## a single Cr adatom on Cu(110)
transition-state theory on RPBE with r2SCAN+rVV10's prefactor results
remark: the same calculation in r2SCAN+rVV10 missed its lab check on barriers
single-path hopping rate in the most favourable direction at 25 °C: 3.7e+09 s⁻¹
single-path hopping rate in the most favourable direction at 100 °C: 1.3e+10 s⁻¹
single-path hopping rate in the most favourable direction at 250 °C: 5.6e+10 s⁻¹

## isolated W adatom on Ta(110) with 25% Zr in the top layer
transition-state theory on r2SCAN+rVV10 results
remark: not checked against measurements; the slab's magnetism may be an artefact; the added element's arrangement is assumed
single-path hopping rate in the most favourable direction at 25 °C: 1.5e-15 s⁻¹
single-path hopping rate in the most favourable direction at 100 °C: 4.7e-10 s⁻¹
single-path hopping rate in the most favourable direction at 250 °C: 0.00085 s⁻¹
single-path hopping rate in the most favourable direction at 400 °C: 2.5 s⁻¹